DFT results

HfVO4 [C2/m, No. 12]
functional: r2SCAN meta-GGA
largest on-site spin moment: 1.008 μ_B

ordered FeI2.5Br0.5 [Cm, No. 8]
functional: r2SCAN+rVV10
largest on-site spin moment: 3.857 μ_B

C14H22CuN4 [P-1, No. 2]
functional: PBEsol+SOC
largest on-site spin moment: 0.518 μ_B
max. abs. orbital moment on a single atom: 0.023 μ_B

Sr3MgFe2O9 [P-3m1, No. 164]
functional: vdW-DF-C09
largest on-site spin moment: 2.164 μ_B

FeBi3O7 [C2221, No. 20]
functional: HSE06 hybrid DFT
remark: not the ground state
largest on-site spin moment: 3.522 μ_B

C14H24N2NiO15P4 [C2/c, No. 15]
functional: mBEEF
largest on-site spin moment: 1.681 μ_B

Ba2PbMnO6 [P-3m1], spins 120° spiral
functional: HSE06 hybrid DFT
remark: doubtful: differences from other cells or methods may come from unequal k-meshes, smearings or other settings
largest on-site spin moment: 2.986 μ_B

Cu2MnSiS3Se [Cm, No. 8], 5 GPa
functional: rSCAN
largest on-site spin moment: 4.315 μ_B

Ce5Zn3 [P63/mcm, No. 193], constrained to the La5Zn3 lattice
functional: PBEsol+SOC
largest on-site spin moment: 0.878 μ_B
max. abs. orbital moment on a single atom: 0.741 μ_B

Sr2YFe3O9 [P-3m1, No. 164]
functional: HSE06 hybrid DFT
largest on-site spin moment: 3.920 μ_B

C10H24Cu2N4O8 [P-1, No. 2]
functional: LDA+U
remark: not the ground state
largest on-site spin moment: 0.600 μ_B

Ca2RuAsO6 [C2/m, No. 12]
functional: HSE06 hybrid DFT
largest on-site spin moment: 0.826 μ_B

BaCaRuGaO6 [F-43m]
functional: rVV10
remark: not the ground state
largest on-site spin moment: 1.900 μ_B

NpNi2Ge2 [P4/mmm, No. 123], uniaxial strain ∥ [001]: +1.5%, transverse dimensions constant
functional: DFT-LDA
largest on-site spin moment: 3.444 μ_B

CuMn2Co3O8 [R-3m, No. 166]
functional: r2SCAN meta-GGA
largest on-site spin moment: 4.270 μ_B

MnTe2 [Pnnm, No. 58]
functional: HSE06 hybrid DFT
largest on-site spin moment: 3.598 μ_B
experimental value: MnTe2 (cubic, Pa-3): ordered moment = 5 μB (for Mn, 4.2 K)